Calculated properties

| formula | symmetry | case | functional | result | experimental value |
|---|---|---|---|---|---|
| rock-salt zinc telluride | Fm-3m | - | DFT (PBEsol) | mass density 7.104 g/cc; avg. NN distance r_NN 2.825 Å; unit cell dimension a 5.651 Å; shortest interatomic distance involving Zn 2.825 Å | ZnTe (zincblende, F-43m): density = 5.64 g/cm³ |
| sodium selenide | P63/mmc | - | DFT (PBE) | mass density 2.925 g/cc; avg. NN distance r_NN 2.985 Å; unit cell dimension a 4.895 Å; c-axis length 6.837 Å; average Se-site bond length (3 nearest neighbors) 2.826 Å | Na2Se (C1, Fm-3m): density = 2.625 g/cm³ |
| Ni4TiSiO8 | F-43m | +1.6% uniaxial strain along [001] | DFT (PBEsol) | mass density 5.360 g/cc; avg. NN distance r_NN 1.824 Å; shortest O–X distance (X in the first shell) 1.675 Å; longest O–neighbour distance in the first coordination sphere 2.017 Å; mean ε_trans -0.526 % | - |
| ErTaO4 | I-4m2 | - | DFT (PBE) | mass density 7.650 g/cc; avg. NN distance r_NN 2.026 Å; unit cell dimension a 4.018 Å; c-axis length 11.08 Å; average Ta-site bond length (6 nearest neighbors) 2.012 Å | - |